{"formula": "YAg8 (301) surface", "sg": "I4/mmm", "xc": "DFT-r2SCAN", "E_vac − EF [eV]": 4.01}
{"formula": "CaCdSi2As4", "sg": "I-4", "xc": "DFT-HSE06", "calculated VBM–CBM gap [eV]": 0.85}
{"formula": "Ti3NbIn2N2", "sg": "P3m1", "case": "(10-10) surface", "xc": "DFT-r2SCAN", "remark": "on the first side of (10−10)", "r²SCAN barrier height Eb for dissociative chemisorption of gaseous NH3 [eV]": 0.00}
{"formula": "MnPd5", "sg": "P-62m", "xc": "DFT-r2SCAN", "cell volume per atom [A^3/atom]": 15.0}
{"formula": "Hf6Fe16Si7", "sg": "Fm-3m", "xc": "DFT-r2SCAN", "rigidity modulus [GPa]": 69, "Young's modulus E [GPa]": 182}
{"formula": "Zr2TaSi2 (001) surface", "sg": "P4/mbm", "case": "slab: large", "xc": "DFT-r2SCAN", "r2SCAN-calculated hydrogen adsorption energy ΔE_H [eV]": -1.25, "OH adsorption energy (r2SCAN) [eV]": -2.868, "difference in adsorption energy (H minus OH) at the r2SCAN level [eV]": 1.62}
{"formula": "fcc La (111) surface", "xc": "DFT-r2SCAN", "surface formation energy [J/m2]": 0.73}
{"formula": "Sr2CuO3", "sg": "Immm", "xc": "r2SCAN+U+rVV10", "formation enthalpy [eV/atom]": -2.39}